Calculated properties

BaMgTe2O7 in Ama2, As substituting for O (site 1 of 5), 1 in 28
functional: HSE06
lattice constant a: 5.636 Å
lattice constant b: 15.77 Å
lattice constant c: 7.307 Å
mean distance from the doped site to its 2 nearest neighbours: 2.547 Å
change in volume per atom: 3.824 %

Ga4TeS3 in P3m1, Te_{Ga}[0] (site 4 of 4), cell size N_atoms = 32
functional: HSE06+D3(BJ)
net spin moment of the cell: 1 μB
largest spin moment on one atom: 0.251 μB